F adsorbed on clean NiAl(110), coverage 13.0 nm⁻², removal of one surface atom as NiF2(g), 0.92 nm^2 surface supercell
functional: rev-vdW-DF2//r2SCAN+rVV10
remark: not checked against measurements; a rebuilt layer, which a real surface needn't reach; an upper bound
E_removal (easiest site found, any ligands from the surface): 7.22 eV

InGaZnO4 (amorphous, low density, 5.24 g/cm³), O atom (bonded to 2 In and 2 Zn; 2.56 Å from the defect) at interstitial H (charge -1; as H on metal; nearest metals Zn at 1.6 Å, Zn at 1.7 Å, Ga at 2.7 Å, Zn at 3.1 Å and In at 3.1 Å)
functional: HSE06 on r2SCAN geometries
remark: such values missed their lab check; a learned potential made the glass; usually not the lowest form at this charge; the sign means little, as η is near 1
¹⁷O C_Q: -2.31 MHz